{"compound": "Si₇GeSn₆", "space_group": "Imm2", "method": "MACE-MPA-0 (machine-learned potential)", "remark": "without LO-TO splitting", "highest optical phonon frequency at Γ [cm^-1]": 360}
{"compound": "Ga₂Rh", "space_group": "P4/mmm", "method": "r2SCAN", "average DOS within approximately ±0.2 eV of the Fermi level [states/eV per atom]": 0.432, "average Fermi velocity [10⁵ m/s]": 7.182}
{"compound": "MgFeSe", "space_group": "P3̄m1", "method": "r2SCAN+D3(BJ)", "atomic volume [Å3/atom]": 20.7}
{"compound": "Pd₂Ti₂ZrHf", "space_group": "I4/mmm", "system": "ordered, space group I4/mmm, 100% unlike pairs", "method": "SevenNet-0 (machine-learned potential)", "atomic volume [Å3/atom]": 18.2}